- ZnHg2O3 (space group Cmc21, orthorhombic): MACE-MPA-0+D3(BJ) (machine-learned potential) (remark: without LO-TO splitting) top zone-centre optical mode 501 cm⁻¹